| Crystal | Theory | Remark | Shortest adsorbate-to-substrate Br–Zr bond distance [angstrom] | d(Br–H) in the adsorbate [angstrom] |
|---|---|---|---|---|
| HBr adsorbed on Si-terminated ZrSi2(021) (axes c < a < b) | rev-vdW-DF2 | some starts fell apart, so it may be short-lived | 2.96 | 1.48 |